Computed values

We ran hybrid DFT (HSE06) on the (010) surface of orthorhombic Ti2AgAl3 (Cmmm, orthorhombic) (6.2 Å film) and found that its work function φ is 4.26 eV.

When Hf2ZrPt3Al3 (Amm2) is calculated with DFT-PBEsol (remark: doubtful: the cells may differ in a second way, such as a distortion that only some of them made, so their differences needn't come from the stated change), the R at 589 nm is 54.16 %, the real part of the complex refractive index at 589 nm is 3.478, the k at 589 nm is 3.209, the real part of the complex refractive index at 193 nm is 1.644 and the k at 193 nm is 2.270.

We ran GAM on a neutral titanium-on-cobalt antisite (TiCo) (next to 5 Co, 1 Ni and 7 Ti) in monoclinic Ti5Co6Ni (C2/m, monoclinic) (24-atom cell) and found that its near-Fermi-level density of states (DOS, window half-width ≈ 0.4 eV) is 0.957 states/eV per atom, its spin polarisation near the Fermi level is 4.78 %, its net spin magnetic moment per cell is 2.763 Bohr magnetons and its maximum site-projected spin moment is 0.699 Bohr magnetons.

When tin incorporated on the bismuth sublattice (SnBi) in monoclinic Sc4BiAs2 (P2_1/m, monoclinic) (1 in 4) is calculated with hybrid DFT (HSE06), the substitution energy E_sub is 0.26 eV.

We ran DFT (r2SCAN) on the (10-10) surface of C14 Laves phase ScTc2 (P63/mmc) (13.5 Å film) and found that its surface energy γ is 2.26 J m⁻².

We ran GW (G0W0 from HSE06) on tetragonal K3OBr (P4/mbm, tetragonal) and found that its calculated largest energy gap near the Fermi level is 2.845 eV and its calculated HOMO-LUMO energy gap ΔEHL is 2.845 eV.

We ran optB88-vdW on the (11-20) surface of trigonal InAl3As2Sb2 (P3m1, trigonal) (6.4 Å film) and found that its calculated direct band gap is 0.740 eV.

We ran DFT (r2SCAN) on orthorhombic Ca6PdAu5 (Cmmm, orthorhombic) and found that its ΔHf is -0.80 eV per atom.

When triclinic Ta2Mo2Se5Te3 (P1, triclinic) is calculated with rev-vdW-DF2, the near-Fermi-level density of states (DOS, window half-width ≈ 0.4 eV) is 0.433 states/eV per atom.

We ran HISS+SOC on the (100) surface of orthorhombic InAl2AsSb2 (Imm2, orthorhombic) (10.8 Å film) and found that its electron affinity is 4.10 eV.

When a nanosheet of monoclinic HfZrS3Se (C2/m, monoclinic) (1 layer) is calculated with HSE06+D3, the energy of cleavage is 0.24 J m⁻².

When triclinic La2ScFeO6 (P-1, triclinic) is calculated with hybrid DFT (HSE06) (remark: not the ground state), the calculated HOMO-LUMO energy gap ΔEHL is 3.354 eV and the maximum site-projected spin moment is 4.163 Bohr magnetons.

We ran DFT (r2SCAN) on orthorhombic ordered SnS0.5Te0.5 (Pmc2_1, orthorhombic) and found that its G_VRH is 14.77 GPa, its Hill Young's modulus EH is 36.36 GPa, its Hill-averaged Poisson ratio is 0.231, its longitudinal wave velocity of the polycrystalline aggregate is 2.778 km s⁻¹, its transverse acoustic velocity vT in polycrystalline form is 1.644 km s⁻¹ and its Debye temperature from elastic constants is 174.2 K.

When the (110) surface of Mg3BN3 (P4/mmm) (10.9 Å film) is calculated with hybrid DFT (HSE06), the nearest-neighbor distance averaged over all atoms is 1.742 angstrom, the z_max − z_min of the slab's atomic positions is 8.845 angstrom and the closest atom–atom distance is 1.337 angstrom.

When the (010) surface of avogadrite (KBF4) (Pnma, orthorhombic) (8.2 Å film) is calculated with DFT-PBEsol, the surface energy γ is 0.18 J m⁻².

We ran PET-OMat-S (machine-learned potential) on the (11-20) surface of Sr2CuO2Br (R-3m) (8.0 Å film) and found that its surface energy γ is 0.58 J m⁻².

We ran DFT (r2SCAN) on chlorine incorporated on the selenium sublattice (ClSe) in monoclinic Ga2SeTe2 (Cc, monoclinic) (1 in 6) and found that its substitution energy E_sub is 0.20 eV.

We ran DFT (r2SCAN) on silicon incorporated on the germanium sublattice (SiGe) in clinopyroxene CaZnGe2O6 (1 in 8) and found that its a-axis lattice constant is 10.13 angstrom, its lattice parameter b is 8.957 angstrom, its cell parameter along the c axis is 5.414 angstrom, its mean dopant–neighbour distance over the 4 closest atoms is 1.644 angstrom and its relative change in mean atomic volume is -0.785 %.

We ran DFT (r2SCAN) on the (100) surface of Rb2AgBiCl6 (I4/m) (11.0 Å film) and found that its electron affinity is 3.80 eV.

When monoclinic Y2TeSe2 (C2/m, monoclinic) is calculated with PET-MAD-S 1.6 (machine-learned potential), the ΔHf is -2.04 eV per atom.

We ran DFT-PBEsol on cubic ZrRhZnIn (F-43m, cubic) and found that its incompressibility is 146 GPa.

We ran DFT-PBEsol on trigonal In5GaN5Sb (P3m1, trigonal) and found that its near-Fermi-level density of states (DOS, window half-width ≈ 0.4 eV) is 0.126 states/eV per atom.

We ran MACE-MPA-0 (machine-learned potential) on the (100) surface of Ir8In (I4/mmm) (8.2 Å film) and found that its surface energy γ is 2.78 J m⁻².

When the (100) surface of tetragonal TaNb4Ge3 (I4/mcm, tetragonal) (10.1 Å film) is calculated with DFT (r2SCAN), the near-Fermi-level density of states (DOS, window half-width ≈ 0.2 eV) is 0.773 states/eV per atom.